Simulation summary

Compound & Space group & Case & Theory & Result \\
\hline
C1 Te2 & No. 64 & under 0.5 GPa & HSE06+D3 & atomic volume 34 Å^3/atom \\
Ge2 Pb2 S1 Se3 & No. 65 & - & PET-OMat-S (machine-learned potential) & formation energy -0.3 eV/atom \\
Ge3Si & P21/m & -2% biaxial strain in the (001) plane & Tersoff (force field) & atomic volume 21 Å^3/atom \\
Al1 Ga1 N2 & No. 8 & biaxially strained by -1.6% in the (001) plane & PBEsol & electron effective mass m* 0.25 m₀ \\
TiSiC2 & P63mc & - & B3LYP & calculated minimum vertical band gap 2.491 eV \\
Ge3Cl2Br4 & P-3m1 & +2.4% biaxial strain in the (0001) plane & rev-vdW-DF2 & atomic volume 29 Å^3/atom \\
C15H15N3O2 & P-1 & at 2 GPa & vdW-DF-C09 & calculated E$_{gap}$ 1.2 eV \\
chalcopyrite MgSiP$_{2}$ & - & uniaxial strain ∥ [100]: -0.5% & PBEsol & onset energy of strong light absorption (abs. coeff. 10/μm) 2.650 eV; R at 589 nm 32.73 %; n at 589 nm 3.674; extinction coefficient k at 589 nm 0.048; n at 193 nm 1.476; extinction coefficient k at 193 nm 2.604 \\
Hf2 K2 O5 & No. 12 & - & PBEsol & calculated E$_{gap}$ 3.6 eV \\
LaCaPS & R-3m & - & PET-MAD-S 1.6 (machine-learned potential) & formation energy -1.9 eV/atom \\
Se1 Sn2 Te3 Zn2 & No. 156 & - & rev-vdW-DF2 & ρ 4.947 g/cm^3; mean distance to the closest neighbouring atom 2.724 Å; a-axis lattice constant 4.186 Å; c-axis length 18.36 Å; ⟨d$_{NN}$⟩ (Zn site, 3-fold coordination) 2.499 Å \\
Al1 As5 In4 & No. 8 & - & SG4 & formation energy -0.2 eV/atom \\